Calculated properties

Compound & Space group & System & Method & Result \\
\hline
Au2CsIn3 & #164 & spin-orbit: if heavy & the bands' velocities (r²SCAN, with PBEsol's spin-orbit correction) & Drude plasma energy at the r2SCAN level, with any correction for the spin-orbit interaction 3.48 eV \\
O9S2Sb2 & #92 & - & HSE06 & computed minimum vertical gap between the valence and conduction bands 5.83 eV; computed E_gap with SO coupling 5.52 eV \\
Ba2Sc2O5 & P4/mmm & - & r2SCAN & mean atomic volume 15.7 Å³ per atom \\
Mg15Ni14O32 & #155 & - & r²SCAN+U & E_f -2.05 eV per atom \\
B4Pa & #127 & - & r2SCAN & E_f -0.64 eV per atom \\
MgZn2O3 & P63mc & temperature: 300 & r2SCAN & phonon thermal conductivity κ_ph in the direction where it is highest, from the Boltzmann equation with r2SCAN at 300 K 39.82 W/mK; direction-averaged phonon thermal conductivity of the isotopically pure crystal at 300 K from the Boltzmann transport equation with r2SCAN 38.00 W/mK; four-phonon contribution to the total scattering rate of heat-carrying phonons at 300 K (BTE, r2SCAN) 7.8 %; Λ at κ_cum/κ_L = 0.5 (r2SCAN phonon BTE, 300 K) 86.4 nm; lattice thermal conductivity along the a axis at 300 K from the Boltzmann transport equation with r2SCAN 39.82 W/mK; b-axis lattice thermal conductivity at 300 K from the Boltzmann transport equation with r2SCAN 39.82 W/mK \\
GaTeCl & Pnnm & - & HSE06+D3 & computed E_gap 3.03 eV \\
Al2PN & I-42d & - & r2SCAN & r2SCAN high-frequency relative permittivity 6.72 \\
NbTe4Ti & #10 & - & r²SCAN+D4 & E_f -0.67 eV per atom \\
CaN4Zr3 & #221 & - & r2SCAN & plasma energy (minimum over polarisation directions) 6.17 eV; intermediate principal plasma energy normalized to the largest 1; solar absorption efficiency of a flat surface 38 %; T_vis (daylight, 200 nm thick film) 10 %; plasmonic figure of merit −ε′/ε″ at 555 nm 0.06; reflectance R at λ = 555 nm 19 % \\
Mg5Ge2N6 & Pmma & - & HSE06 & net magnetization 0.00 μ_B/atom \\
MgPdO3 & R3c & - & r2SCAN & mean atomic volume 10.3 Å³ per atom \\